Q: What does one-shot HSE06 on r²SCAN+rVV10 orbitals and geometries give for a free-standing (101) slab of polar orthorhombic (Pca21) Hf₀.₅Zr₀.₅O₂ with 8 cation layers (polar axis c, Hf and Zr in alternate planes, with 3 × (O replaced by 2 F) on each face per 37 Å² cell) (remark: not checked against measurements; the k-mesh can miss a band edge)?
A: The ionisation energy of the positively polarised face is 9.61 eV, the ionisation energy at the polarisation's negative face is 10.57 eV, the depth of the conduction band minimum below the vacuum level of the positive polar face is 4.00 eV, the P− surface electron affinity is 4.95 eV and the calculated bandgap energy (counting any surface states) is 5.61 eV.

Q: What does r²SCAN+rVV10 give for a free-standing HfO₂ slab (parent phase: antipolar orthorhombic Pbca, orientation: (001), cation layers: 6) (indexed on a 10.0 × 5.2 × 5.0 Å cell, bare) (remark: not checked against measurements; the k-mesh can miss a band edge)?
A: The VBM depth below the mean vacuum level of the two faces is 7.08 eV, the electron affinity E_vac − EC (avg. of both sides) is 3.06 eV and the calculated bandgap energy (counting any surface states) is 4.03 eV.

Q: What does HSE06 on r²SCAN+rVV10 geometries give for an unsupported (011) nanosheet comprising 8 cationic layers of m-ZrO₂ (P21/c) (at -3% biaxial strain, bare) (remark: this method missed its lab check; the k-mesh can miss a band edge)?
A: The ionisation energy from the bulk band edge (mean of both faces) is 8.25 eV.